Calculated properties

| compound | symmetry | case | functional | result | expt. |
|---|---|---|---|---|---|
| Gd2MgCu2 | P4/mbm | - | PBE | magnetic moment 0.00 μB per atom | - |
| orthorhombic ZrMoSi | Pnma, No. 62 | - | r²SCAN | mean atomic volume 16.9 Å³ per atom | - |
| K5Ni2O6 | C2/m | - | r²SCAN | ΔHf -1.30 eV per atom | - |
| tetragonal Na5Te3 | I4/m, No. 87 | - | HSE06 | calculated electronic band gap 2.23 eV | - |
| triclinic MnMoCl6 | P1, No. 1 | u: 4.0, double counting: following, kelvin: 600 | PBEsol+DMFT at 600 K with U = 4 eV, paramagnetic | calculated paramagnetic-phase band gap from dynamical mean-field theory 0.0 eV; largest long-lived local moment along one axis in paramagnetic DMFT 4.8 Bohr magnetons; largest DMFT instantaneous local moment m_inst along the spin quantisation axis 4.80 Bohr magnetons | - |
| monoclinic LiBePO4 | Pc, No. 7 | - | r²SCAN | mean atomic volume 9.9 Å³ per atom | - |
| Pd2BeAl | Fm-3m | - | r²SCAN | ΔHf -0.70 eV per atom | - |
| Ca4Y2Th2Te11 | P-3m1 | - | r²SCAN+rVV10 | mean atomic volume 35.2 Å³ per atom | - |
| hexagonal SrIn2As2 | P6_3/mmc, No. 194 | - | HSE06 | calculated minimum direct energy gap 0.28 eV | - |
| CaTi2O4 | Cmcm | - | r²SCAN | magnetic moment 0.00 μB per atom | - |
| rhombohedral NaEu2SbO6 | R3, No. 146 | - | r²SCAN | magnetic moment 1.20 μB per atom | - |
| NbVAs | P4/nmm | - | r²SCAN | ΔHf -0.62 eV per atom | - |
| LiHSe | R-3 | - | PBE | crystal density 2.07 g/cm3; energy above the convex hull of competing phases 12 meV per atom; cohesive energy 2.80 eV per atom | - |
| trigonal CsAu3P2H2 | P-3m1, No. 164 | - | r²SCAN+rVV10 | ΔHf -0.24 eV per atom | - |
| Tl2TiO3 | Pnma | - | r²SCAN | magnetic moment 0.00 μB per atom | - |
| monoclinic CuGeO3 | Cc, No. 9 | - | rev-vdW-DF2 | crystal density 5.47 g/cm3; energy above the convex hull of competing phases 147 meV per atom | CuGeO3 (Pmma): density = 5.1 g/cm³ (300 K) |